First-principles data

Crystal  Symmetry  Case  Theory  Remark  Result
*CHNH₂ → *CNH₂ + *H on the Ni/Si-terminated NiSi(111) facet  -  -  RPBE//rev-vdW-DF2  -  activation barrier from the adsorbed reactant 1.23 eV
cobalt disilicide  Fm3̄m, cubic  self-supporting film (orientation (111), thickness 3.07 nm), 30-atomic-layer slab, both surfaces Si-terminated, unrelaxed spacing of 0.77 Å to the subsurface Co layer, ordered F adlayer (8.2 atoms/nm²) on the top surface, T = 300 K, transport along [12̄1]  r2SCAN meta-GGA  not checked against measurements  ballistic conductance per width (Fermi level shifted by -0.2 eV) 30.6 G₀/nm; ballistic conductance per width (Fermi level shifted by -0.1 eV) 30.0 G₀/nm; ballistic conductance per width (Fermi level shifted by +0.1 eV) 26.7 G₀/nm; ballistic conductance per width (Fermi level shifted by +0.2 eV) 24.1 G₀/nm
SnCl(H₂O)₅³⁺ (aq)  -  singlet state, octahedral geometry  B3LYP-D4/C-PCM with no outer waters  -  O-H bond length of the most positive H 0.979 Å; zero-point energy 336.5 kJ/mol; coordination number of Sn 6
the gas-phase ion-pair formation e⁻ + GaHI → GaH⁺ + I⁻ + e⁻  -  -  CCSD(T)//ωB97X-D3(BJ)  not checked against measurements  thermochemical threshold energy at 0 K 7.16 eV
titanium nitride  Fm3̄m, cubic  helium trapped by the titanium vacancy  r2SCAN meta-GGA  not checked against measurements  log10 of the vacancies per host atom needed to trap half of the He (100 °C) -53.9; log10 of the vacancies per host atom needed to trap half of the He (400 °C) -30.0; log10 of the vacancies per host atom needed to trap half of the He (800 °C) -18.9
single Cu adatom on Ru(0001) with Co in a quarter of its top layer  -  -  transition-state theory on RPBE with PBEsol's prefactor  not checked against measurements; the added element's arrangement is assumed  rate per path of hopping in the easiest direction (25 °C) 3.2e+10 s⁻¹; rate per path of hopping in the easiest direction (100 °C) 7.5e+10 s⁻¹
YB4  P4/mbm  r2SCAN structure  HSE06 + Boltzmann transport with a constant mean free path  not checked against measurements  transverse orbital magnetoresistance Δρ/ρ (averaged over three axes, with field times mean free path at 100 T nm) 3.7 %; transverse orbital magnetoresistance Δρ/ρ (averaged over three axes, with field times mean free path at 1000 T nm) 110 %; longitudinal orbital magnetoresistance Δρ/ρ (averaged over three axes, with field times mean free path at 100 T nm) 1.7 %; longitudinal orbital magnetoresistance Δρ/ρ (averaged over three axes, with field times mean free path at 1000 T nm) 24 %
amorphous Al₂O₃ capacitor with TiN(001) electrodes and 5.2 excess O atoms per nm²  -  Al atom (bonded to 5 O at 1.75 to 1.99 Å; 4.0 Å into the amorphous Al2O3 from the electrode's outer plane) in a stack  r2SCAN meta-GGA  one small model of the interface; the stack has a lower, rebuilt form  Bader charge of Al (ground state) 2.60 e; gain of electrons on the atom with a core hole (in the bands within about 1 eV of the Fermi level) 0.00